Simulation summary

gaseous La(NH2)(NMe2)2⁺, doublet, cation of: amidobis(dimethylamido)lanthanum | ωB97X-D3(BJ) | distance from the La centre to the nearest ligand N atom 2.211 angstrom | center-to-ligand d_max(La–N) 2.586 angstrom | minimum N-La-N angle 92 degrees | largest N–La–N bond angle 111 degrees